First-principles data

With HSE06, we obtain for the (010) surface of AgInTiS3 in Cmcm (22.7 Å film) (remark: doubtful: it includes the strain energy of another functional's geometry) a γ_surf of 0.3 J/m^2.
Calculations on the (010) facet of Au3InSbBi in P21/m (4.1 Å film) with AM05 (remark: doubtful: it includes the strain energy of another functional's geometry) yield a γ_surf of 0.6 J/m^2.
With r2SCAN, we obtain for the (010) surface of FrPbSb in C2/m (9.2 Å film) a γ_surf of 0.3 J/m^2.
With r2SCAN, we obtain for the (010) facet of Ru5Cr in Cm (5.3 Å film) a γ_surf of 3.4 J/m^2.
Calculations on the (11-20) facet of AlAg3 in P-6m2 (8.7 Å film) with EAM (force field) yield a γ_surf of 1.1 J/m^2.
With HSE06, we obtain for the (11-20) facet of HgNa2K2As2 in R-3m (5.3 Å film) a γ_surf of 0.2 J/m^2.
Calculations on the (110) surface of CaLaCuGa in F-43m (7.7 Å film) with r2SCAN yield a γ_surf of 0.8 J/m^2.
Calculations on the (11-20) facet of Sn2HfSc3C2 in P3m1 (5.0 Å film) with HSE06 (remark: doubtful: it includes the strain energy of another functional's geometry) yield a γ_surf of 1.8 J/m^2.
Calculations on the (010) facet of ZrSb in Cmcm (15.6 Å film) with LDA (remark: doubtful: it includes the strain energy of another functional's geometry) yield a γ_surf of 1.1 J/m^2.
With r2SCAN, we obtain for the (10-10) facet of RuTa2N3 in P-62m (17.7 Å film) a γ_surf of 3.2 J/m^2.
Calculations on the (11-20) surface of TaMo2C in P63/mmc (7.5 Å film) with r2SCAN yield a γ_surf of 2.9 J/m^2.
Calculations on the (110) facet of CuAuTiHf in P4mm (9.3 Å film) with MACE-MPA-0 (machine-learned potential) yield a γ_surf of 1.5 J/m^2.
Calculations on the (100) facet of HgPb2S3 in C2/m (18.0 Å film) with HISS+SOC (remark: doubtful: it includes the strain energy of another functional's geometry) yield a γ_surf of 0.3 J/m^2.
With PBEsol, we obtain for the (110) facet of InFrO2 in I-42d (20.2 Å film) a γ_surf of 0.7 J/m^2.
Calculations on the (110) facet of SrBa2SeO6 in Fm-3m (5.9 Å film) with mBEEF (remark: doubtful: it includes the strain energy of another functional's geometry) yield a γ_surf of 1.0 J/m^2.
Calculations on the (111) facet of In2Ti6N in Fm-3m (19.1 Å film) with HSE06 (remark: doubtful: it includes the strain energy of another functional's geometry) yield a γ_surf of 1.7 J/m^2.